First-principles data

r2SCAN+D3(BJ) run on ordered GaP0.75Sb0.25 (No. 1), substitutional Sn impurity at the Sb site, 1 in every 4 substituted finished: ΔE_sub = 0.90 eV
MS-PBEl run on intermetallic Sc2Ni3Zn (No. 194), substitutional Ti impurity at the Sc site, 1 in every 12 substituted (remark: doubtful: it includes the strain energy of another functional's geometry) finished: ΔE_sub = 0.55 eV
r²SCAN run on 6H-Ba4Ta2O9 (No. 176), substitutional Bi impurity at the Ta site, 1 in every 4 substituted finished: ΔE_sub = 8.25 eV
r2SCAN+rVV10 run on TiMoS2Te2 (No. 187), substitutional Sc impurity at the Mo site, 1 in every 4 substituted finished: ΔE_sub = -1.66 eV
rMS-RPBEl run on stannite-type Cu2HgSnTe4, substitutional W impurity at the Cu site, 1 in every 8 substituted (remark: doubtful: it includes the strain energy of another functional's geometry) finished: ΔE_sub = 3.24 eV
GGA-PBEsol run on CuAu-ordered copper indium sulfide, substitutional Mn impurity at the Cu site, 1 in every 8 substituted finished: ΔE_sub = 0.73 eV
r²SCAN run on intermetallic LaYGaAl (No. 216), substitutional Zn impurity at the Al site, 1 in every 16 substituted finished: ΔE_sub = -0.02 eV
r²SCAN run on NiSiP2 (P3m1), Sb substituting for Si, 1 in 9 finished: ΔE_sub = 1.39 eV
r2SCAN+SOC run on α-cadmium diphosphide, substitutional Sn impurity at the P site (site 2 of 2), 1 in every 16 substituted finished: ΔE_sub = 1.42 eV
r2SCAN+D3(BJ) run on scandium cadmium tin oxide (Sc2CdSnO6) (No. 146), substitutional Ti impurity at the Sc site (site 2 of 2), 1 in every 8 substituted finished: ΔE_sub = 2.40 eV
PET-MAD-S 1.6 (machine-learned potential) run on CaPtSiGe2 (No. 107), substitutional Sc impurity at the Ca site, 1 in every 5 substituted finished: ΔE_sub = 0.81 eV
PET-OMat-S (machine-learned potential) run on fluorite-type PtSn2 (No. 225), substitutional Ga impurity at the Pt site, 1 in every 8 substituted finished: ΔE_sub = 1.71 eV
HSE06 run on ordered Ba0.5Sr0.5Ge (No. 26), substitutional K impurity at the Ba site, 1 in every 8 substituted finished: ΔE_sub = 1.09 eV
SevenNet-0 (machine-learned potential) run on magnesium cyanamide (No. 62), substitutional P impurity at the N site (site 2 of 2), 1 in every 16 substituted finished: ΔE_sub = 2.80 eV
LDA run on KTaO3 (Pm-3m), Pb substituting for K, 1 in 8 (remark: doubtful: it includes the strain energy of another functional's geometry) finished: ΔE_sub = 2.51 eV
r2SCAN+D3(BJ) run on WTi2VO8 (Cmmm), P substituting for O (next to 2 Ti and 1 V), 1 in 16 (remark: not the ground state) finished: ΔE_sub = 6.76 eV
r2SCAN+rVV10 run on scandium hafnium niobium oxide (ScHf2NbO8) (No. 5), substitutional N impurity at the O site (4-fold site), 1 in every 16 substituted (remark: doubtful: it includes the strain energy of another functional's geometry) finished: ΔE_sub = 5.34 eV
HSE06 run on Y2Ni4GeSb3 (No. 115), substitutional Sn impurity at the Sb site (4-fold site), 1 in every 12 substituted finished: ΔE_sub = 0.06 eV
PET-MAD-S 1.6 (machine-learned potential) run on inverse perovskite Sc3InN, substitutional W impurity at the In site, 1 in every 8 substituted finished: ΔE_sub = 2.43 eV
HSE06 run on Y8C3NS4 (R-3m), P substituting for S (site 2 of 2), 1 in 8 finished: ΔE_sub = 1.61 eV
GGA-PBEsol run on HfZr2CN2 (I4/mmm), P substituting for C, 1 in 5 finished: ΔE_sub = 1.26 eV
PET-MAD-S 1.6 (machine-learned potential) run on intermetallic PtNi2CuAl4 (No. 99), substitutional Zn impurity at the Al site (next to 6 Al and 8 Ni), 1 in every 16 substituted finished: ΔE_sub = 0.69 eV
PET-OMAD-S (machine-learned potential) run on D024 TiPd3, substitutional Pb impurity at the Ti site (site 2 of 2), 1 in every 12 substituted finished: ΔE_sub = 1.57 eV
MACE-MPA-0 (machine-learned potential) run on Sc3IrO (Cmcm), Se substituting for O, 1 in 6 finished: ΔE_sub = 4.87 eV
PET-MAD-S 1.6 (machine-learned potential) run on ordered GeS0.5Se0.5 (No. 156), substitutional As impurity at the S site (site 1 of 3), 1 in every 12 substituted (remark: doubtful: it relaxed to a cell whose proportions differ from the given one's by over 8%) finished: ΔE_sub = 0.66 eV
LDA run on Cs2Rb2OBr2 (No. 139), substitutional F impurity at the O site, 1 in every 5 substituted (remark: doubtful: it includes the strain energy of another functional's geometry) finished: ΔE_sub = -2.02 eV
r²SCAN run on niobium silicide (Nb3Si2) (No. 127), substitutional Mn impurity at the Nb site (6-fold site), 1 in every 18 substituted finished: ΔE_sub = 1.21 eV
optPBE-vdW run on tungsten rhenium selenide (W3ReSe8) (No. 44), substitutional S impurity at the Se site (site 4 of 4), 1 in every 16 substituted (remark: doubtful: it includes the strain energy of another functional's geometry) finished: ΔE_sub = -0.67 eV
optB86b-vdW run on intermetallic Pt2Al3 (No. 164), substitutional Pb impurity at the Pt site, 1 in every 18 substituted (remark: doubtful: it includes the strain energy of another functional's geometry) finished: ΔE_sub = 4.58 eV
GGA-PBEsol run on cesium potassium cobalt oxide (CsK2CoO2) (No. 139), substitutional Ba impurity at the Cs site, 1 in every 5 substituted finished: ΔE_sub = 0.39 eV
PET-OMat-S (machine-learned potential) run on intermetallic Sc3ZnGa2 (No. 164), substitutional Sn impurity at the Ga site (site 2 of 3), 1 in every 12 substituted finished: ΔE_sub = 0.14 eV
GGA-PBEsol run on intermetallic FeGa (No. 166), substitutional Mg impurity at the Ga site (site 1 of 3), 1 in every 13 substituted finished: ΔE_sub = 1.70 eV